In$_2$MgSe$_4$ (R$\bar{3}$m, No. 166)
functional: mBEEF
remark: doubtful: it includes the strain energy of another functional's geometry
ΔE$_f$: -0.82 eV/atom

BaSrTiSe4 (P21/m)
functional: LAK
remark: doubtful: it includes the strain energy of another functional's geometry
ΔE$_f$: -1.86 eV/atom

BiCu$_3$Se$_4$ (C2/m, No. 12)
functional: OFR2
remark: doubtful: it includes the strain energy of another functional's geometry
ΔE$_f$: -0.16 eV/atom

Ni$_3$W (P2$_1$/m, No. 11)
functional: r2SCAN
ΔE$_f$: -0.05 eV/atom

Ga4N3F3 (Cm)
functional: SevenNet-0 (machine-learned potential)
ΔE$_f$: -1.07 eV/atom

Sn3SeTe2 (P-3m1), P3m1 order with 17% unlike pairs
functional: r2SCAN
ΔE$_f$: -0.30 eV/atom

Ga$_2$Co$_5$Mn (I4/mmm, No. 139)
functional: MS-PBEl
remark: doubtful: it includes the strain energy of another functional's geometry
ΔE$_f$: -0.22 eV/atom

CdZn4SeTe4 (Imm2)
functional: PBEsol
ΔE$_f$: -0.44 eV/atom

In3Al3As2Sb4 (P3m1)
functional: PET-OMAD-S (machine-learned potential)
ΔE$_f$: -0.13 eV/atom

Ga2Al4P5As (P3m1)
functional: HSE06
ΔE$_f$: -0.64 eV/atom

ReRh$_3$As$_4$ (Pm, No. 6)
functional: PBEsol
ΔE$_f$: -0.35 eV/atom

Sc$_4$SeO$_2$ (R$\bar{3}$m, No. 166)
functional: r2SCAN
ΔE$_f$: -2.23 eV/atom

Y3PdIn5 (P-62m)
functional: PET-MAD-S 1.6 (machine-learned potential)
ΔE$_f$: -0.74 eV/atom

Sr2PtPdPb4 (Amm2)
functional: PBEsol
ΔE$_f$: -0.55 eV/atom

InNaAs (C2/m, No. 12)
functional: r2SCAN
ΔE$_f$: -0.48 eV/atom

Cs4CdSc2Cl12 (R-3m)
functional: PBEsol
ΔE$_f$: -2.04 eV/atom

Pt4NiAl2Ru3 (Amm2)
functional: HSE06
remark: doubtful: it includes the strain energy of another functional's geometry
ΔE$_f$: -0.39 eV/atom

Al$_4$Ga$_2$P$_3$Sb$_3$ (P$\bar{4}$m2, No. 115)
functional: PBEsol
ΔE$_f$: -0.25 eV/atom

Cr$_2$La$_3$N$_6$ (I4/mmm, No. 139), ferromagnetic order
functional: MS-PBEl
remark: doubtful: it includes the strain energy of another functional's geometry
ΔE$_f$: -0.93 eV/atom

Si$_5$Se$_6$ (C2/m, No. 12)
functional: HSE06
remark: doubtful: it includes the strain energy of another functional's geometry
ΔE$_f$: 0.02 eV/atom

ScNbNi4Al2 (P-6m2)
functional: r2SCAN
ΔE$_f$: -0.53 eV/atom

TaW$_2$ZrC$_4$ (C2/m, No. 12)
functional: RPA@r²SCAN
remark: doubtful: the cell's symmetry or starting geometry may have kept it from a lower structure
ΔE$_f$: -0.39 eV/atom

PbY$_2$Si (Amm2, No. 38)
functional: r2SCAN
ΔE$_f$: -0.71 eV/atom

SnAu$_6$Ti (C2/m, No. 12)
functional: PBEsol
ΔE$_f$: -0.21 eV/atom